r²SCAN+U predicts that CoGaRhO₄ (P4₁22) has a V/N of 11 Å³ per atom. r2SCAN meta-GGA predicts that Ni₂CuAl (P4/mmm) has a nickel 3d density of states at the Fermi energy per eV per nickel atom of 0.26, a copper 3d density of states at the Fermi energy per eV per copper atom of 0.064 and an aluminum 3p density of states at the Fermi energy per eV per aluminum atom of 0.16. r2SCAN meta-GGA gives Fe₆RhIr (P4/mmm) a ΔE_f of -0.2 eV per atom. r2SCAN meta-GGA predicts that Sr2AgGa3 (Pmm2) has an average Sr Bader charge of 1.39 e, an average Ag Bader charge of -0.83 e and an average Ga Bader charge of -0.65 e.